Calculations on AgBO2 [I-42d] with r2SCAN+rVV10 (remark: doubtful) yield a directionally averaged hole effective mass (harmonic mean) of 2.309 mₑ.
Calculations on ordered LiGaS₁.₅Se₀.₅ [C2, #5] with PBEsol (remark: without LO-TO splitting) yield a highest Γ-point phonon frequency of 379 cm^-1.
With HSE06, we obtain for KBaBiI6 [P312] a computed E_gap of 3.75 eV.
With PET-OMat-S (machine-learned potential), we obtain for ordered Hf₁.₂₅Zr₀.₇₅S [Cm, #8] a cell volume per atom of 19.7 Å3/atom.